Calculated properties

LAK on r2SCAN geometries gives Ge (Fd-3m) doped with 1.56 at.% substitutional As (6.8×10²⁰ cm⁻³) (periodic array of neutral dopants, at the undoped r2SCAN lattice, no spin-orbit coupling, conduction band edge taken at L) (remark: not checked against measurements) a VBM shift upon doping, with host-core alignment of -0.060 eV, a retained spectral weight at the valence band maximum (VBM) of 99 %, an arsenic character of the valence band edge of 1.3 %, a dopant-induced CB edge shift (host-core reference) of -0.088 eV, a spectral weight P_Km(k) of the conduction band edge state of 97 % and a proportion of the CBM wavefunction residing on As of 2.3 %.
TASK on r2SCAN+rVV10 geometries gives MoS₂ (2H polytype, P63/mmc) containing 3.7×10²⁰ Ta atoms per cm³ on 2% of its Mo lattice sites (bulk layered crystal, periodic array of neutral dopants, at the undoped r2SCAN+rVV10 lattice, no spin-orbit coupling) (remark: not checked against measurements) a VBM shift upon doping, with host-core alignment of 0.047 eV, a retained spectral weight at the valence band maximum (VBM) of 97 %, a tantalum character of the valence band edge of 1.6 %, a dopant-induced CB edge shift (host-core reference) of 0.015 eV, a spectral weight P_Km(k) of the conduction band edge state of 98 % and a proportion of the CBM wavefunction residing on Ta of 0.2 %.
r²SCAN predicts that InAs (F-43m) with Sn on 6.25% of the In sites (1.1×10²¹ cm⁻³) (periodic array of neutral dopants, at the undoped r2SCAN+rVV10 lattice, no spin-orbit coupling) (remark: not checked against measurements) has a VBM shift upon doping, with host-core alignment of -0.071 eV, a retained spectral weight at the valence band maximum (VBM) of 99 %, a tin character of the valence band edge of 1.0 %, a dopant-induced CB edge shift (host-core reference) of -0.160 eV, a spectral weight P_Km(k) of the conduction band edge state of 97 % and a proportion of the CBM wavefunction residing on Sn of 3.9 %.
HSE06 on r2SCAN geometries gives InAs (F-43m) with 6.25% of the As atoms replaced by P (1.1×10²¹ cm⁻³) (periodic array of neutral dopants, at the undoped r2SCAN+rVV10 lattice, no spin-orbit coupling) (remark: not checked against measurements) a VBM shift upon doping, with host-core alignment of -0.023 eV, a retained spectral weight at the valence band maximum (VBM) of 100 %, a phosphorus character of the valence band edge of 3.9 %, a dopant-induced CB edge shift (host-core reference) of -0.001 eV, a spectral weight P_Km(k) of the conduction band edge state of 100 % and a proportion of the CBM wavefunction residing on P of 3.1 %.
r²SCAN predicts that bulk SnO₂ (P42/mnm) in which H substitutes for 3.12 mol% of the O (dopant density 1.7×10²¹ cm⁻³) (periodic array of neutral dopants, at the undoped r2SCAN lattice, no spin-orbit coupling) (remark: not checked against measurements) has a VBM shift upon doping, with host-core alignment of -0.078 eV, a retained spectral weight at the valence band maximum (VBM) of 93 %, a hydrogen character of the valence band edge of 0.0 %, a dopant-induced CB edge shift (host-core reference) of 0.334 eV, a spectral weight P_Km(k) of the conduction band edge state of 90 % and a proportion of the CBM wavefunction residing on H of 3.4 %.
r²SCAN gives 3C-SiC (F-43m) with Bi on 3.12% of the Si sites (1.5×10²¹ cm⁻³) (periodic array of neutral dopants, at the undoped r2SCAN lattice, no spin-orbit coupling) (remark: not checked against measurements) a VBM shift upon doping, with host-core alignment of -0.059 eV, a retained spectral weight at the valence band maximum (VBM) of 96 %, a bismuth character of the valence band edge of 1.7 %, a dopant-induced CB edge shift (host-core reference) of -0.038 eV, a spectral weight P_Km(k) of the conduction band edge state of 97 % and a proportion of the CBM wavefunction residing on Bi of 5.2 %.
r²SCAN predicts that SnO₂:Sb (P42/mnm, 3.12% of Sn sites, [Sb] = 8.6×10²⁰ cm⁻³) (periodic array of neutral dopants, at the undoped r2SCAN lattice, no spin-orbit coupling) (remark: not checked against measurements) has a VBM shift upon doping, with host-core alignment of -0.034 eV, a retained spectral weight at the valence band maximum (VBM) of 98 %, an antimony character of the valence band edge of 0.0 %, a dopant-induced CB edge shift (host-core reference) of -0.141 eV, a spectral weight P_Km(k) of the conduction band edge state of 98 % and a proportion of the CBM wavefunction residing on Sb of 4.2 %.
TASK on r2SCAN geometries gives heavily tungsten-doped β-Ga₂O₃ (C2/m) with dopants occupying 4.17% of the gallium sites (1.6×10²¹ atoms/cm³) (periodic array of neutral dopants, site beside 6 O, at the undoped r2SCAN lattice, site symmetry m, no spin-orbit coupling) (remark: not checked against measurements) a VBM shift upon doping, with host-core alignment of -0.033 eV, a retained spectral weight at the valence band maximum (VBM) of 98 %, a tungsten character of the valence band edge of 0.1 %, a VB edge exchange splitting (minority spin minus majority spin) of 0.017 eV, a dopant-induced CB edge shift (host-core reference) of 0.111 eV and a spectral weight P_Km(k) of the conduction band edge state of 92 %.